First-principles data

HfCu2Ag (Fm-3m) was studied in r²SCAN, where its density of states at the Fermi level equals 0.55 per eV per atom.
Within r²SCAN, TiTaSi2Sb2 (P4mm) is found to have a density of states at the Fermi level of 0.29 per eV per atom.
the Y-Ni-Cu compound Y₂Ni₂Cu₃ (C2/m) was studied in r²SCAN, where its density of states at the Fermi level equals 0.52 per eV per atom.
Within r²SCAN, TiW (Pbcm) is found to have a density of states at the Fermi level of 1.25 per eV per atom.
Y3MgC3 (Pmma) was studied in r2SCAN+rVV10, where its density of states at the Fermi level equals 0.28 per eV per atom.
the zirconium copper silicide Zr₂Cu₂Si₃ (Cmcm) was studied in r²SCAN, where its density of states at the Fermi level equals 0.30 per eV per atom.
the Sr-Mg-Au-In compound Sr₂Mg₄Au₃In (P4̄m2) was studied in r²SCAN, where its density of states at the Fermi level equals 0.52 per eV per atom.
Within r²SCAN, the La-Ag-In compound La₆AgIn₂ (P6̄2m) is found to have a density of states at the Fermi level of 1.02 per eV per atom.
Within r²SCAN, the mercury zinc fluoride HgZnF₅ (C2/c) is found to have a density of states at the Fermi level of 0.36 per eV per atom.
Within r²SCAN, the Ru-Ir compound Ru₃Ir₅ (I4̄m2) is found to have a density of states at the Fermi level of 0.88 per eV per atom.
Within r²SCAN, Ca2Ru2Ga3 (C2/m) is found to have a density of states at the Fermi level of 0.50 per eV per atom.
AuAsTeO₆ (P3̄1c) was studied in r²SCAN, where its density of states at the Fermi level equals 0.076 per eV per atom.
Within r2SCAN+rVV10, AgBa₄I₂Br (P2/m) is found to have a density of states at the Fermi level of 0.51 per eV per atom.
the strontium palladium platinum silicide Sr₂PdPt₃Si₄ (P4̄m2) was studied in r²SCAN, where its density of states at the Fermi level equals 0.42 per eV per atom.
the lanthanum cobalt tin nitride LaCo₂SnN (Cmcm) was studied in r²SCAN, where its density of states at the Fermi level equals 0.40 per eV per atom.
the Hf-Ta-Mn compound HfTa₅Mn₄ (P4/mmm) was studied in r²SCAN, where its density of states at the Fermi level equals 0.50 per eV per atom.
Within r²SCAN, Ba2CuIn4Ga3 (P-4m2) is found to have a density of states at the Fermi level of 0.31 per eV per atom.
MgAg4Sn (C2/m) was studied in r²SCAN, where its density of states at the Fermi level equals 0.25 per eV per atom.
Within r²SCAN, the La-Au-Al compound La₄Au₉Al₁₃ (P6̄m2) is found to have a density of states at the Fermi level of 0.38 per eV per atom.
the barium bismuth phosphide Ba₅BiP₂ (I4/mcm) was studied in r2SCAN+rVV10, where its density of states at the Fermi level equals 0.085 per eV per atom.
manganese monogermanide (P6₃/mmc) was studied in r²SCAN, where its density of states at the Fermi level equals 0.27 per eV per atom.
Within r²SCAN, the Au-In compound Au₂In (Cmc2₁) is found to have a density of states at the Fermi level of 0.27 per eV per atom.
Within r²SCAN, the Ag-Ga compound Ag₅Ga₃ (P4̄m2) is found to have a density of states at the Fermi level of 0.29 per eV per atom.
the Sr-Pt-Zn-Al compound SrPtZn₂Al (Imm2) was studied in r²SCAN, where its density of states at the Fermi level equals 0.45 per eV per atom.
Within r2SCAN+U, the neptunium americium oxide Np₂AmO₆ (P3̄m1) is found to have a density of states at the Fermi level of 0.26 per eV per atom.
Within r²SCAN, the Ca-La-Y compound CaLa₃Y₃ (P1̄) is found to have a density of states at the Fermi level of 1.14 per eV per atom.
Within r²SCAN, La2Ga3Al (Fmmm) is found to have a density of states at the Fermi level of 0.48 per eV per atom.
Within r²SCAN, the La-Pt-Sn compound La₂Pt₈Sn (Amm2) is found to have a density of states at the Fermi level of 0.47 per eV per atom.
the Ba-Pt-Cu-Ga compound BaPtCuGa₅ (Imm2) was studied in r²SCAN, where its density of states at the Fermi level equals 0.34 per eV per atom.
Within r²SCAN, the Ni-Cu-Ga compound Ni₄CuGa₃ (P4/mmm) is found to have a density of states at the Fermi level of 0.57 per eV per atom.
the barium iron tin oxide Ba₂FeSnO₆ (Fm3̄m) was studied in r2SCAN+U, where its density of states at the Fermi level equals 0.20 per eV per atom.
the La-Co-Sn compound La₄Co₂Sn₅ (C2/m) was studied in r²SCAN, where its density of states at the Fermi level equals 0.34 per eV per atom.